Calculations on NbLaSr2O6 [Pmm2] (-3% biaxial strain parallel to (001)) with PBEsol yield an electron band mass of 0.54 m0. Calculations on NbTa2N3 [P-6] ((10-10)-plane biaxial strain: -2.25%, cell clamped out of plane) with PBE yield a mean nearest-neighbour (NN) spacing of 2.064 Å, a shortest N–X distance (X in the first shell) of 2.021 Å and a d_max from N to its first coordination shell of 2.153 Å. With PBEsol, we obtain for hcp Pt [P63/mmc] (+1.5% biaxial strain in the (0001) plane) (remark: without LO-TO splitting) a highest phonon wavenumber at q = 0 (without LO–TO splitting) of 184 cm⁻¹. With LDA, we obtain for InC [Fm-3m] a density of states N(E) averaged over approximately E_F ± 0.2 eV of 0.491 states/eV per atom, a Fermi-surface average of v_F of 8.176 10⁵ m/s, a modulus of rigidity (Hill average) of 68.41 GPa, a polycrystalline Young's modulus (Hill) of 178.7 GPa, an elastic modulus C11 of 263.1 GPa and an elastic modulus C12 of 98.46 GPa.